Calculated properties

We ran HSEsol on the (10-10) surface of Y3FeAl3Sn2 (P-62m) (6.2 Å film) and found that its theoretical Eg is 0.00 eV.
When a neutral Y-site vacancy in CaYZn4 (Immm) (24-atom cell) is calculated with HSE06 hybrid DFT, the DOS near EF (about ±0.4 eV) is 0.532 states/eV per atom.
When Ag2HgBr4 (I-4) is calculated with PBEsol0, the volume per atom is 30.8 Å3/atom.
When a RbCaBrI2(010) slab (P2_1/m) (4.6 Å film) is calculated with HSE06 hybrid DFT, the theoretical direct band gap is 5.080 eV.
When the (100) surface of MnGa3 (P42/mnm) (12.3 Å film) is calculated with DFT (PBEsol), the surface energy per unit area is 1.67 J m⁻².
We ran PET-OMat-S (machine-learned potential) on In5NP3As (R3m) and found that its lowest ω_opt(Γ) (< 0 if imaginary) is 35.12 1/cm.
When Pd6Ag7Hg (C2) is calculated with r2SCAN meta-GGA (remark: doubtful: the cell and its end members may not have kept one structure), the energy relative to the composition-weighted average of Pd3Ag4 and Pd3Hg4 in their Immm forms is -6.157 meV per atom.
We ran r²SCAN+SOC on a Sc4RhPd2Ga(10-10) slab (R-3m) (4.0 Å film) and found that its workfunction is 3.27 eV.
When CoVS3 (P2_1/m) is calculated with DFT (PBEsol), the DOS near EF (about ±0.2 eV) is 0.495 states/eV per atom, the VRH shear modulus G is 62.16 GPa, the VRH-averaged elastic modulus E is 154.6 GPa, the ν (Hill average) is 0.244, the vL (polycrystal) is 6.196 km s⁻¹ and the transverse elastic wave velocity in the polycrystal is 3.606 km s⁻¹.
We ran HISS on Fe2Ni3Al3 (Amm2) and found that its net magnetization is 0.81 μB/atom.
We ran r2SCAN meta-GGA on a neutral As vacancy (site 3 of 4) in Ga8As5Sb3 (Pmm2) (32-atom cell) and found that its mean outward displacement of first-shell atoms from the defect site is -0.094 Å and its displacement d_max of the most displaced host atom is 0.298 Å.
We ran r2SCAN meta-GGA on CaCd2TeO6 (R3) and found that its volume per atom is 13.1 Å3/atom.